[r2SCAN+rVV10] Ru/o-ZrO2/Ru stack in short circuit ((001)-oriented Pca2_1 film, (0001)-oriented metal), 8 cation planes thick, hcp Ru strained to fit the film, abrupt single-domain model, polarization counted from cubic fluorite, planes counted from the interface that the polarization points away from (remark: not checked against measurements; the electrode is strained by up to 5.5%): mean Bader charge per cation in cation plane 1 = 2.58 e, mean Bader charge per cation in cation plane 2 = 2.68 e, mean Bader charge per cation in cation plane 3 = 2.68 e, mean Bader charge per cation in cation plane 4 = 2.68 e, mean Bader charge per cation in cation plane 5 = 2.68 e, mean Bader charge per cation in cation plane 6 = 2.68 e
[r2SCAN+rVV10] short-circuited TiC(111)/AlN(0001)/TiC(111) capacitor with a wurtzite film and C-terminated electrodes, tFE = 8 cation layers, B1-TiC strained to the FE lattice, abrupt monodomain model, layer 1 at the interface P points away from (remark: not checked against measurements): mean Bader charge per cation in cation plane 1 = 2.39 e, mean Bader charge per cation in cation plane 2 = 2.39 e, mean Bader charge per cation in cation plane 3 = 2.40 e, mean Bader charge per cation in cation plane 4 = 2.40 e, mean Bader charge per cation in cation plane 5 = 2.40 e, mean Bader charge per cation in cation plane 6 = 2.40 e
[r2SCAN+rVV10] short-circuited W(110)/Hf0.5Zr0.5O2(100)/W(110) capacitor with a tetragonal (P42/nmc) film, 8 cation planes thick, ordered alloy, clamped to the polar phase's lattice, pseudocubic indices, fourfold axis in the plane along the polar phase's long axis, bcc W strained to fit the film, abrupt single-domain model, planes counted from an interface, mean of both sides (remark: not checked against measurements): mean Bader charge per cation in cation plane 1 = 2.35 e, mean Bader charge per cation in cation plane 2 = 2.66 e, mean Bader charge per cation in cation plane 3 = 2.67 e, mean Bader charge per cation in cation plane 4 = 2.67 e
[r2SCAN+rVV10] Ru/o-Hf0.5Zr0.5O2/Ru stack in short circuit ((111)-oriented Pca2_1 film, (0001)-oriented metal), 6 cation planes thick, ordered alloy, hcp Ru strained to fit the film, abrupt single-domain model, polarization counted from cubic fluorite, polarized from bottom to top, with one added O atom just under cation plane 2 from the bottom (by its place in the cubic fluorite), one per 45 Å², neutral cell, planes counted from the interface that the polarization points away from (remark: not checked against measurements; the defect is spread over several sites): mean Bader charge per cation in cation plane 1 = 2.61 e, mean Bader charge per cation in cation plane 2 = 2.67 e, mean Bader charge per cation in cation plane 3 = 2.67 e, mean Bader charge per cation in cation plane 4 = 2.67 e, mean Bader charge per cation in cation plane 5 = 2.67 e, mean Bader charge per cation in cation plane 6 = 2.53 e
[r2SCAN+rVV10] wurtzite Al0.67Sc0.33N(0001) capacitor with B-terminated ZrB2(0001) electrodes under short-circuit boundary conditions, 8 cation planes thick, ordered alloy with zigzag chains of the rarer cation, AlB2-type ZrB2 strained to fit the film, abrupt single-domain model, planes counted from the interface that the polarization points away from (remark: not checked against measurements): mean Bader charge per cation in cation plane 1 = 2.22 e, mean Bader charge per cation in cation plane 2 = 2.23 e, mean Bader charge per cation in cation plane 3 = 2.23 e, mean Bader charge per cation in cation plane 4 = 2.23 e, mean Bader charge per cation in cation plane 5 = 2.23 e, mean Bader charge per cation in cation plane 6 = 2.23 e
[r2SCAN+rVV10] short-circuited SrRuO3/BaTiO3/SrRuO3 (001) capacitor with a tetragonal P4mm film and RuO2-terminated electrodes, 13 cation planes thick, ending in BaO, cubic perovskite SrRuO3 strained to fit the film, abrupt single-domain model, planes counted from the interface that the polarization points away from (remark: not checked against measurements): mean Bader charge per cation in cation plane 1 = 1.57 e, mean Bader charge per cation in cation plane 2 = 2.30 e, mean Bader charge per cation in cation plane 3 = 1.56 e, mean Bader charge per cation in cation plane 4 = 2.31 e, mean Bader charge per cation in cation plane 5 = 1.56 e, mean Bader charge per cation in cation plane 6 = 2.31 e
[r2SCAN+rVV10] Mo/o-Hf0.5Zr0.5O2/Mo stack in short circuit ((001)-oriented Pca2_1 film, (110)-oriented metal), 8 cation planes thick, ordered alloy, bcc Mo strained to fit the film, abrupt single-domain model, polarization counted from cubic fluorite, with 1/6 O added for each outermost cation at its top interface, polarized toward the top interface, planes counted from the interface that the polarization points away from (remark: not checked against measurements): mean Bader charge per cation in cation plane 1 = 2.45 e, mean Bader charge per cation in cation plane 2 = 2.67 e, mean Bader charge per cation in cation plane 3 = 2.67 e, mean Bader charge per cation in cation plane 4 = 2.67 e, mean Bader charge per cation in cation plane 5 = 2.67 e, mean Bader charge per cation in cation plane 6 = 2.67 e
[r2SCAN+rVV10] wurtzite GaN(0001) capacitor with shorted WSi2(110) electrodes, 8 cation planes thick, tetragonal WSi2 strained to fit the film, abrupt single-domain model, planes counted from the interface that the polarization points away from (remark: not checked against measurements; the electrode is strained by up to 6.1%; an electrode reconstructed): mean Bader charge per cation in cation plane 1 = 1.60 e, mean Bader charge per cation in cation plane 2 = 1.60 e, mean Bader charge per cation in cation plane 3 = 1.62 e, mean Bader charge per cation in cation plane 4 = 1.62 e, mean Bader charge per cation in cation plane 5 = 1.62 e, mean Bader charge per cation in cation plane 6 = 1.62 e
[r2SCAN+rVV10] short-circuited Rh(111)/Hf0.5Zr0.5O2(111)/Rh(111) capacitor with the film in the ferroelectric Pca2_1 phase, 6 cation planes thick, ordered alloy, fcc Rh strained to fit the film, abrupt single-domain model, polarization counted from cubic fluorite, polarized from bottom to top, with one O vacancy in the outermost layer at the bottom interface, one per 45 Å², neutral cell, planes counted from the interface that the polarization points away from (remark: not checked against measurements): mean Bader charge per cation in cation plane 1 = 2.52 e, mean Bader charge per cation in cation plane 2 = 2.67 e, mean Bader charge per cation in cation plane 3 = 2.67 e, mean Bader charge per cation in cation plane 4 = 2.67 e, mean Bader charge per cation in cation plane 5 = 2.67 e, mean Bader charge per cation in cation plane 6 = 2.54 e
[r2SCAN+rVV10] TiN/o-Hf0.5Zr0.5O2/TiN stack in short circuit ((001)-oriented Pca2_1 film, Ti-terminated (111) electrodes), 8 cation planes thick, ordered alloy, rock-salt TiN strained to fit the film, abrupt single-domain model, polarization counted from cubic fluorite, with 1 O added for each outermost cation at its top interface, polarized away from the top interface, planes counted from the interface that the polarization points away from (remark: not checked against measurements; the film became distorted at an interface): mean Bader charge per cation in cation plane 1 = 2.66 e, mean Bader charge per cation in cation plane 2 = 2.67 e, mean Bader charge per cation in cation plane 3 = 2.67 e, mean Bader charge per cation in cation plane 4 = 2.67 e, mean Bader charge per cation in cation plane 5 = 2.67 e, mean Bader charge per cation in cation plane 6 = 2.64 e
[r2SCAN+rVV10] short-circuited SrIrO3/PbZr0.5Ti0.5O3/SrIrO3 (001) capacitor with a tetragonal P4mm film and IrO2-terminated electrodes, 17 cation planes thick, ending in PbO, ordered alloy, cubic perovskite SrIrO3 strained to fit the film, abrupt single-domain model, planes counted from the interface that the polarization points away from (remark: not checked against measurements): mean Bader charge per cation in cation plane 1 = 1.43 e, mean Bader charge per cation in cation plane 2 = 2.46 e, mean Bader charge per cation in cation plane 3 = 1.40 e, mean Bader charge per cation in cation plane 4 = 2.46 e, mean Bader charge per cation in cation plane 5 = 1.40 e, mean Bader charge per cation in cation plane 6 = 2.46 e
[r2SCAN+rVV10] wurtzite Al0.67Sc0.33N(0001) film sandwiched between two Pt(111) electrodes under short-circuit boundary conditions, 8 cation planes thick, ordered alloy with zigzag chains of the rarer cation, at +2% biaxial strain, fcc Pt strained to fit the film, abrupt single-domain model, planes counted from the interface that the polarization points away from (remark: not checked against measurements): mean Bader charge per cation in cation plane 1 = 2.23 e, mean Bader charge per cation in cation plane 2 = 2.23 e, mean Bader charge per cation in cation plane 3 = 2.23 e, mean Bader charge per cation in cation plane 4 = 2.23 e, mean Bader charge per cation in cation plane 5 = 2.23 e, mean Bader charge per cation in cation plane 6 = 2.23 e
[r2SCAN+rVV10] wurtzite Al0.67Sc0.33N(0001) film sandwiched between two Ta(110) electrodes under short-circuit boundary conditions, 8 cation planes thick, ordered alloy with zigzag chains of the rarer cation, bcc Ta strained to fit the film, single domain, planes counted from the interface that the polarization points away from (remark: not checked against measurements; the electrode is strained by up to 5.2%; an interface reacted): mean Bader charge per cation in cation plane 1 = 1.85 e, mean Bader charge per cation in cation plane 2 = 2.22 e, mean Bader charge per cation in cation plane 3 = 2.23 e, mean Bader charge per cation in cation plane 4 = 2.22 e, mean Bader charge per cation in cation plane 5 = 2.22 e, mean Bader charge per cation in cation plane 6 = 2.22 e
[r2SCAN+rVV10] Pt/o-Hf0.5Zr0.5O2/Pt stack in short circuit ((001)-oriented Pca2_1 film, (111)-oriented metal), 8 cation planes thick, ordered alloy, fcc Pt strained to fit the film, abrupt single-domain model, polarization counted from cubic fluorite, polarized from bottom to top, with one O moved from the film's outermost layer into the electrode at the top interface, one per 53 Å², neutral cell, planes counted from the interface that the polarization points away from (remark: not checked against measurements; the electrode is strained by up to 5.7%): mean Bader charge per cation in cation plane 1 = 2.62 e, mean Bader charge per cation in cation plane 2 = 2.67 e, mean Bader charge per cation in cation plane 3 = 2.67 e, mean Bader charge per cation in cation plane 4 = 2.67 e, mean Bader charge per cation in cation plane 5 = 2.67 e, mean Bader charge per cation in cation plane 6 = 2.68 e
[r2SCAN+rVV10] wurtzite-structured GaN(0001) thin film with rhenium (0001) top and bottom electrodes shorted together, 8 cation planes thick, hcp Re strained to fit the film, abrupt single-domain model, planes counted from the interface that the polarization points away from (remark: not checked against measurements): mean Bader charge per cation in cation plane 1 = 1.58 e, mean Bader charge per cation in cation plane 2 = 1.62 e, mean Bader charge per cation in cation plane 3 = 1.62 e, mean Bader charge per cation in cation plane 4 = 1.62 e, mean Bader charge per cation in cation plane 5 = 1.62 e, mean Bader charge per cation in cation plane 6 = 1.62 e
[r2SCAN+rVV10] short-circuited Ir(111)/Hf0.5Zr0.5O2(111)/Ir(111) capacitor with the film in the ferroelectric Pca2_1 phase, 4 cation layers, ordered alloy, fcc Ir strained to match the film, abrupt interfaces, single domain, polarization referenced to cubic fluorite, layers numbered along the polarization direction (remark: not checked against measurements): mean Bader charge per cation in cation plane 1 = 2.60 e, mean Bader charge per cation in cation plane 2 = 2.67 e, mean Bader charge per cation in cation plane 3 = 2.67 e, mean Bader charge per cation in cation plane 4 = 2.55 e
[r2SCAN+rVV10] short-circuited CoSi2/o-Hf0.5Zr0.5O2/CoSi2 heterostructure (polar Pca2_1 phase, Si-terminated electrodes, all layers (001)-oriented), 8 cation planes thick, ordered alloy, fluorite-type CoSi2 strained to fit the film, abrupt single-domain model, polarization counted from cubic fluorite, planes counted from the interface that the polarization points away from (remark: not checked against measurements; the electrode is strained by up to 5.1%): mean Bader charge per cation in cation plane 1 = 2.58 e, mean Bader charge per cation in cation plane 2 = 2.67 e, mean Bader charge per cation in cation plane 3 = 2.67 e, mean Bader charge per cation in cation plane 4 = 2.67 e, mean Bader charge per cation in cation plane 5 = 2.67 e, mean Bader charge per cation in cation plane 6 = 2.67 e
[r2SCAN+rVV10] short-circuited Rh(001)/KNbO3(001)/Rh(001) capacitor with a tetragonal P4mm film, 17 cation planes thick, ending in KO, fcc Rh strained to fit the film, abrupt single-domain model, planes counted from the interface that the polarization points away from (remark: not checked against measurements): mean Bader charge per cation in cation plane 1 = 0.78 e, mean Bader charge per cation in cation plane 2 = 2.83 e, mean Bader charge per cation in cation plane 3 = 0.83 e, mean Bader charge per cation in cation plane 4 = 2.86 e, mean Bader charge per cation in cation plane 5 = 0.83 e, mean Bader charge per cation in cation plane 6 = 2.86 e
[r2SCAN+rVV10] Ti/o-ZrO2/Ti stack in short circuit ((001)-oriented Pca2_1 film, (0001)-oriented metal), 8 cation planes thick, hcp Ti strained to fit the film, abrupt single-domain model, polarization counted from cubic fluorite, planes counted from the interface that the polarization points away from (remark: not checked against measurements; the film became distorted at an interface): mean Bader charge per cation in cation plane 1 = 2.20 e, mean Bader charge per cation in cation plane 2 = 2.68 e, mean Bader charge per cation in cation plane 3 = 2.68 e, mean Bader charge per cation in cation plane 4 = 2.68 e, mean Bader charge per cation in cation plane 5 = 2.68 e, mean Bader charge per cation in cation plane 6 = 2.64 e
[r2SCAN+rVV10] short-circuited IrAl(001)/Al0.67Sc0.33N(0001)/IrAl(001) capacitor with a wurtzite film and Ir-terminated electrodes, 8 cation planes thick, ordered alloy with zigzag chains of the rarer cation, CsCl-type IrAl strained to fit the film, abrupt single-domain model, planes counted from the interface that the polarization points away from (remark: not checked against measurements; the electrode is strained by up to 5.7%): mean Bader charge per cation in cation plane 1 = 2.21 e, mean Bader charge per cation in cation plane 2 = 2.22 e, mean Bader charge per cation in cation plane 3 = 2.23 e, mean Bader charge per cation in cation plane 4 = 2.23 e, mean Bader charge per cation in cation plane 5 = 2.23 e, mean Bader charge per cation in cation plane 6 = 2.22 e
[r2SCAN+rVV10] short-circuited Ir(001)/KNbO3(001)/Ir(001) capacitor with a tetragonal P4mm film, 17 cation planes thick, ending in KO, fcc Ir strained to fit the film, abrupt single-domain model, planes counted from the interface that the polarization points away from (remark: not checked against measurements): mean Bader charge per cation in cation plane 1 = 0.78 e, mean Bader charge per cation in cation plane 2 = 2.82 e, mean Bader charge per cation in cation plane 3 = 0.83 e, mean Bader charge per cation in cation plane 4 = 2.86 e, mean Bader charge per cation in cation plane 5 = 0.83 e, mean Bader charge per cation in cation plane 6 = 2.86 e
[r2SCAN+rVV10] wurtzite Al0.75Sc0.25N(0001) film sandwiched between two Cr(111) electrodes under short-circuit boundary conditions, 8 cation planes thick, ordered alloy with zigzag chains of the rarer cation, bcc Cr strained to fit the film, abrupt single-domain model, planes counted from the interface that the polarization points away from (remark: not checked against measurements; the electrode is strained by up to 7.1%; an electrode reconstructed): mean Bader charge per cation in cation plane 1 = 2.24 e, mean Bader charge per cation in cation plane 2 = 2.26 e, mean Bader charge per cation in cation plane 3 = 2.26 e, mean Bader charge per cation in cation plane 4 = 2.26 e, mean Bader charge per cation in cation plane 5 = 2.26 e, mean Bader charge per cation in cation plane 6 = 2.26 e
[r2SCAN+rVV10] short-circuited Pt(111)/ZrO2(111)/Pt(111) capacitor with the film in the ferroelectric Pca2_1 phase, 6 cation planes thick, fcc Pt strained to fit the film, abrupt single-domain model, polarization counted from cubic fluorite, planes counted from the interface that the polarization points away from (remark: not checked against measurements): mean Bader charge per cation in cation plane 1 = 2.63 e, mean Bader charge per cation in cation plane 2 = 2.68 e, mean Bader charge per cation in cation plane 3 = 2.68 e, mean Bader charge per cation in cation plane 4 = 2.68 e, mean Bader charge per cation in cation plane 5 = 2.68 e, mean Bader charge per cation in cation plane 6 = 2.58 e
[r2SCAN+rVV10] shorted capacitor of wurtzite Al0.67Sc0.33N (0001) on Pt(111) and under Al(111), 8 cation planes thick, ordered alloy with zigzag chains of the rarer cation, fcc Pt and fcc Al strained to fit the film, abrupt single-domain model, polarized away from the top interface, planes counted from the interface that the polarization points away from (remark: not checked against measurements; an electrode reconstructed): mean Bader charge per cation in cation plane 1 = 2.22 e, mean Bader charge per cation in cation plane 2 = 2.23 e, mean Bader charge per cation in cation plane 3 = 2.22 e, mean Bader charge per cation in cation plane 4 = 2.22 e, mean Bader charge per cation in cation plane 5 = 2.23 e, mean Bader charge per cation in cation plane 6 = 2.22 e